DFT results

## Mg2SnSiN4 (I-4), -0.8% uniaxial strain along [001]
PBE results
mean transverse normal strain: 0.313 %

## orthorhombic ordered Rb1.5K1.5AgO (Pmmm)
MACE-MPA-0 (machine-learned potential) results
bulk elastic modulus: 13 GPa

## tetragonal Na2Mn2AsBi (P4mm)
MACE-MPA-0 (machine-learned potential) results
V/N: 23.3 Å^3/atom

## MAX-phase Nb2CGa
PBEsol results
remark: without LO-TO splitting
highest phonon wavenumber at q = 0 (without LO–TO splitting): 657 cm⁻¹

## tetragonal NbBr5 (niobium pentabromide) (I4/m)
PBE+D3(BJ) results
calculated band gap E_g: 1.05 eV
measured: NbBr5 (phase not stated): band gap = 2.0 eV

## tetragonal ordered Sc0.5Ga0.5N (P4/mmm), in the unit cell of ScInN2
PBE results
remark: doubtful
average DOS within approximately ±0.2 eV of the Fermi level: 0.078 states/eV per atom

## TaAs (I41md), +1.6% biaxial strain in the (001) plane
rev-vdW-DF2 results
strain energy per atom: 8.349 meV per atom
mean in-plane normal stress in the tension-positive convention: 4.828 GPa

## orthorhombic HgBe3S2Se2 (Pmm2)
LDA results
CBM effective mass: 0.26 m_e

## tetragonal CaCoNiAs2 (I-4m2), (110) in-plane biaxial strain of +2%
PBEsol results
unit-cell parameter a: 3.985 Å
c-axis lattice parameter: 10.22 Å
D_calc: 6.301 g/cm³
avg. NN distance r_NN: 2.474 Å
shortest Ni–neighbor distance in the first coordination shell: 2.324 Å
largest Ni–ligand distance in the first coordination shell: 2.324 Å

## trigonal TiMoC (P3m1), +1% [0001] uniaxial strain, lateral dimensions fixed
PBEsol results
average DOS within approximately ±0.2 eV of the Fermi level: 0.620 states/eV per atom
avg. Fermi velocity v_F: 1.994 10⁵ m/s
strain energy per atom: 1.427 meV per atom
uniaxial normal stress (compression negative): 4.071 GPa

## TiSnS4, 2D sheet
PW91 results
work function: 6.46 eV

## tetragonal AgCoO2 (silver cobalt oxide) (P4/mmm)
PBE results
remark: not the ground state
D_calc: 7.194 g/cm³
avg. NN distance r_NN: 2.177 Å
unit-cell parameter a: 3.079 Å
c-axis lattice parameter: 4.840 Å
smallest separation between any silver atom and another atom: 2.177 Å